[r2SCAN+D4] Zn9Mg2Ca(100) surface (space group C2/m, no. 12), thickness t = 12.7 Å: work function φ = 4.3 eV
[DFT (PBEsol)] SnMgCs2Te4 (space group I-42m, no. 121), Ba substituting for Cs, 1-in-8 replacement: substitution energy = -0.8 eV
[r2SCAN meta-GGA] Ta4Zr (space group I4/m, no. 87): a-axis length = 7.548 angstrom, c = 3.332 angstrom
[HSE06 hybrid DFT] Nb2RhAl3 (space group P63/mmc): calculated energy gap = 0.0 eV
[r2SCAN meta-GGA] Al7Ag5 (space group Pm, no. 6): a-axis length = 6.252 angstrom, cell length b = 3.874 angstrom, c = 8.742 angstrom
[r2SCAN meta-GGA] TlHgCsCl6(11-20) surface (space group P312, no. 149), thickness t = 13.7 Å: avg. NN distance r_NN = 2.553 angstrom, distance between the top and bottom atomic planes of the slab = 13.59 angstrom, minimum nearest-neighbour distance = 2.308 angstrom
[PET-OMAD-S (machine-learned potential)] LaMoN2 (space group P4/mmm): atomic volume = 14 Å³ per atom
[DFT-LDA] Al2MoTi3(10-10) surface (space group P-3m1, no. 164), thickness t = 11.6 Å: electronic density of states near the Fermi level (within about 0.2 eV) = 0.758 states/eV per atom
[DFT (PBEsol)] FeZr3N (space group Cmcm, no. 63): electronic density of states near the Fermi level (within about 0.2 eV) = 0.787 states/eV per atom, Hill-averaged shear modulus G_H = 86.54 GPa, Hill-averaged Young's modulus = 222.9 GPa, Poisson's ratio (Voigt–Reuss–Hill average) = 0.288, longitudinal sound speed in the polycrystalline material = 6.299 km/s, polycrystalline transverse sound velocity = 3.439 km/s
[r2SCAN meta-GGA] Nb5SiAs2 (space group C2/c, no. 15), neutral H interstitial defect, pure-element reservoirs, 32-atom supercell: energy of formation = 0.1 eV
[r2SCAN meta-GGA] InAgSr3 (space group Cmcm, no. 63): a-axis length = 5.737 angstrom, cell length b = 22.19 angstrom, c = 5.729 angstrom, ρ_calc = 4.423 g/cm^3, avg. NN distance r_NN = 3.406 angstrom, minimum nearest-neighbour distance = 3.378 angstrom
[TM] BiLa2O2 (space group Fmmm, no. 69): electronic density of states near the Fermi level (within about 0.4 eV) = 0.158 states/eV per atom
[r2SCAN meta-GGA] In5MgSe8 (space group I-4m2, no. 119), neutral Se self-interstitial, supercell size: 28 atoms: maximum host-atom displacement = 1.825 angstrom
[r2SCAN+D3(BJ)-ATM] AlCuCa(100) surface (space group Pnma, no. 62), thickness t = 3.5 Å: specific surface energy = 1.1 J/m2
[r2SCAN meta-GGA] HfZrMoIr (space group F-43m), (110) surface, 11.5 Å film: specific surface energy = 2.4 J/m2
[DFT-LDA] SrGeSe3 (space group C2/m, no. 12), neutral vacant Sr site, pure-element reservoirs, 30-atom supercell (remark: doubtful: it includes the strain energy of another functional's geometry): energy of formation = 5.9 eV
[HSE06 hybrid DFT] Cs2TeI6 (space group Fm-3m, no. 225): calculated widest gap in the density of states around E_F = 2.116 eV, calculated energy gap between occupied and unoccupied states = 2.116 eV; vs experiment: optical gap 1.59 eV (approximate, UV-visible diffuse reflectance)
[M06-2X] MoSTe (space group P3m1, no. 156) (remark: doubtful): calculated widest gap in the density of states around E_F = 2.451 eV, calculated energy gap between occupied and unoccupied states = 2.451 eV
[r2SCAN+D3(BJ)-ATM] GaMg2 (space group R32, no. 155), neutral B interstitial defect, 24-atom host supercell, Ga-rich regime (remark: doubtful: it includes the strain energy of another functional's geometry): energy of formation = 1.1 eV
[DFT-LDA] ReBe2, (10-10) surface slab, thickness of about 11 Å, with substitution of the outermost Be by Hf: work function φ = 4.0 eV
[HISS] Mo4WTa5(110) surface (space group P4/mmm, no. 123), thickness t = 6.8 Å (remark: doubtful): electronic density of states near the Fermi level (within about 0.2 eV) = 0.698 states/eV per atom
[HSE06 hybrid DFT] K2Pb2O3 (space group I213): calculated widest gap in the density of states around E_F = 2.358 eV, calculated energy gap between occupied and unoccupied states = 2.358 eV
[HSE06 hybrid DFT] Ni2Mg (space group Fd-3m, no. 227), Mn substituting for Ni, 1-in-16 replacement (remark: doubtful: the cell isn't fully relaxed): electronic density of states near the Fermi level (within about 0.4 eV) = 0.280 states/eV per atom, spin polarisation of the electronic states near the Fermi level = 2.12 %, total magnetic moment per cell = 12.91 Bohr magnetons, largest single-site spin moment (m_max) = 3.904 Bohr magnetons
[r2SCAN meta-GGA] ScPt6Al (space group P4/mmm), neutral Al-on-Sc antisite, 32-atom cell: average outward displacement of the defect's nearest neighbors = -0.029 angstrom, maximum host-atom displacement = 0.046 angstrom